formula; space group; method; result
Mg2Ir2Zn; P4/mbm; DFT-r2SCAN; average interband contribution to Im(ε) in the 800–2500 nm range 8.8
V2Pd8Si; Immm; DFT-r2SCAN; "electron occupation of the 3d subshell per vanadium atom 3.7; occupied V 3d band centre relative to E_F -2.01 eV; electron occupation of the 4d subshell per palladium atom 9.3; occupied Pd 4d band centre relative to E_F -3.37 eV; electron occupation of the 3p subshell per silicon atom 2.7; occupied Si 3p band centre relative to E_F -4.51 eV"